DFT results

transition-state theory on optB88-vdW//r²SCAN+rVV10 (no better than guessing on published processes) gives the initial uptake of MoCl5 after the inhibitor pyrrole (100 Pa; a layer with a one-molecule gap in each cell wherever it stays) on uncovered TiN(100) compared with amorphous SiO2 having an OH density of 4.1 nm⁻² (at 10 Pa precursor) (remark: r2SCAN+rVV10 missed its lab check on sticking probabilities; first steps on ideal surfaces, not a film's selectivity; one patch of a glass that a learned potential made; the slab has a lower form; this approach missed its lab check on selectivity; uptake on SiO2 is rough; uptake on TiN(100) may be too high) a log10 of the uptake rate on TiN(100) over that on SiO2 at 250 °C of 0.0 and a log10 of the uptake rate on TiN(100) over that on SiO2 at 400 °C of 0.4.